DFT results

film of Fm$\bar{3}$m lanthanum monosulfide (100) on P4$_1$2$_1$2 tellurium dioxide (101)
functional: r2SCAN+rVV10 with HSE06 band edges
remark: this method failed a lab check: a barrier's change between two metals on one substrate
electron barrier: 1.18 eV
hole barrier: 2.94 eV

titanium(0001)/bixbyite-structured scandium oxide (110) stack
functional: r2SCAN+rVV10
spacing: 1.36 Å